Calculated properties

Compound; Symmetry; System; Theory; Remark; Result
Li2SrBaSb2; P-3m1; -; GGA-PBEsol; -; hole effective mass (harmonic mean over directions) 0.167 m_0
SnCa4GeSe6; C2/m; -; SCAN+rVV10; -; hole effective mass (harmonic mean over directions) 0.337 m_0
MgRbP; P4/nmm; -; TASK; -; hole effective mass (harmonic mean over directions) 0.859 m_0
Al4CO4; Cmc21; +1.5% [001] uniaxial strain; r²SCAN; doubtful; hole effective mass (harmonic mean over directions) 6.832 m_0
ordered In0.5Ga0.5P; P3m1; -0.75% biaxial strain parallel to (0001); GGA-PBEsol; -; "hole effective mass (harmonic mean over directions) 0.197 m_0; strain energy 1.294 meV atom⁻¹; average in-plane normal stress (+ tensile, − compressive) -1.248 GPa"
Zn4As3P5; P1; -; GGA-PBEsol; -; hole effective mass (harmonic mean over directions) 0.477 m_0
Bi2Sb4Se9; P-1; -; r2SCAN+D3(BJ); -; hole effective mass (harmonic mean over directions) 0.224 m_0
TiHfPb2O6; Fm-3m; -; GGA-PBEsol; -; hole effective mass (harmonic mean over directions) 0.440 m_0